DFT results

Calculations on C14H4F6N4 in P-1 with HSE06+D3(BJ) yield a computed min. direct gap of 3.487 eV, a G_H of 3.81 GPa, an E_VRH of 10.08 GPa and an isotropic Poisson ratio (VRH) of 0.324.